Computed values

LAK on r2SCAN geometries run on InGaZnO4 in the amorphous phase, O atom (bonded to 2 Ga and 1 Zn at 1.80 to 1.92 Å), pristine, quenched model 8 (remark: such values missed their lab check; a learned potential made the glass) finished: oxygen-17 quadrupolar coupling C_Q = 3.98 MHz